Computed values

formula & system & theory & remark & result \\
\hline
interstitial H at the asymmetric 52.2° grain boundary (3 -4 0)/(2 -11 10) (Σ75) in bcc Mo & site ranked 1 of 210 from the most stable by a learned potential, 0.67 solute atoms per nm² & r2SCAN + Landauer transport & this method missed its lab check on pure metals' clean boundaries & Δγ$_{GB}$ (specific resistance change from the clean GB) 0.010 fΩ m²; Sharvin-corrected specific resistance 0.954 fΩ m²; ⟨R⟩ for electrons impinging from the (3 -4 0) grain 53.3 %; ⟨R⟩ for electrons impinging from the (2 -11 10) grain 52.6 %; Landauer conductance per unit cross-sectional area 0.5545 ×10¹⁵ S/m² \\
interstitial C at the asymmetric 53° grain boundary (12 -10 -2 3)/(-4 -6 10 13) in hcp Ru & site ranked 77 of 123 from the most stable by a learned potential, 0.77 solute atoms per nm² & PBEsol + Landauer transport & the same calculation in r2SCAN missed its lab check on pure metals' clean boundaries & Δγ$_{GB}$ (specific resistance change from the clean GB) 0.039 fΩ m²; Sharvin-corrected specific resistance 0.827 fΩ m²; mean reflection probability, electrons incident from (12 -10 -2 3) grain 53.1 %; mean reflection probability, electrons incident from (-4 -6 10 13) grain 60.1 %; Landauer conductance per unit cross-sectional area 0.6848 ×10¹⁵ S/m² \\
interstitial H at the Σ3 (112)[1-10] symmetric tilt grain boundary in CsCl-type NiAl & 4.98 solute atoms per nm² & r2SCAN + Landauer transport & this method missed its lab check on pure metals' clean boundaries & Δγ$_{GB}$ (specific resistance change from the clean GB) 0.062 fΩ m²; Sharvin-corrected specific resistance 0.352 fΩ m²; mean electron reflectivity 26.9 %; Landauer conductance per unit cross-sectional area 0.7646 ×10¹⁵ S/m² \\
interstitial C at the Σ5 (210)[001] symmetric tilt grain boundary in CsCl-type RuAl & 2.51 solute atoms per nm² & PBEsol + Landauer transport & the same calculation in r2SCAN missed its lab check on pure metals' clean boundaries; may not be converged & Δγ$_{GB}$ (specific resistance change from the clean GB) 0.1 fΩ m²; Sharvin-corrected specific resistance 1.80 fΩ m²; mean electron reflectivity 70.7 %; Landauer conductance per unit cross-sectional area 0.3926 ×10¹⁵ S/m² \\
W at the Σ3 (111)[1-10] symmetric tilt grain boundary (coherent twin) in fcc Cu & substituting for Cu, 6.02 solute atoms per nm² & PBEsol + Landauer transport & the same calculation in r2SCAN missed its lab check on pure metals' clean boundaries; the solute hardly binds there; the solute's site lies off the boundary plane; may not be converged & Δγ$_{GB}$ (specific resistance change from the clean GB) 1.38 fΩ m²; Sharvin-corrected specific resistance 1.40 fΩ m²; mean electron reflectivity 61.0 %; Landauer conductance per unit cross-sectional area 0.4350 ×10¹⁵ S/m² \\
fcc Ir Σ5 (210)[001] symmetric tilt grain boundary with Ag segregant & substituting for Ir, 6.05 solute atoms per nm² & LAK + Landauer transport & the same calculation in r2SCAN missed its lab check on pure metals' clean boundaries; may not be converged & Δγ$_{GB}$ (specific resistance change from the clean GB) 0.442 fΩ m²; Sharvin-corrected specific resistance 0.927 fΩ m²; mean electron reflectivity 65.2 %; Landauer conductance per unit cross-sectional area 0.7034 ×10¹⁵ S/m² \\
asymmetric coincidence boundary in fcc Rh (Σ27, 35.4°, (1 -4 1)∥(-11 -4 5)) with an O interstitial & site ranked 104 of 146 from the most stable by a learned potential, 1.09 solute atoms per nm² & r2SCAN + Landauer transport & this method missed its lab check on pure metals' clean boundaries & Δγ$_{GB}$ (specific resistance change from the clean GB) 0.052 fΩ m²; Sharvin-corrected specific resistance 0.497 fΩ m²; ⟨R⟩ for electrons impinging from the (1 -4 1) grain 54.1 %; ⟨R⟩ for electrons impinging from the (-11 -4 5) grain 53.7 %; Landauer conductance per unit cross-sectional area 1.085 ×10¹⁵ S/m² \\
B-for-Si substitution at the (110) twin boundary of MnP-structure NiSi & 2.94 solute atoms per nm² & r2SCAN + Landauer transport & this method missed its lab check on pure metals' clean boundaries; may not be converged & Δγ$_{GB}$ (specific resistance change from the clean GB) 0.1 fΩ m²; Sharvin-corrected specific resistance 1.27 fΩ m²; mean electron reflectivity 43.4 %; Landauer conductance per unit cross-sectional area 0.3424 ×10¹⁵ S/m² \\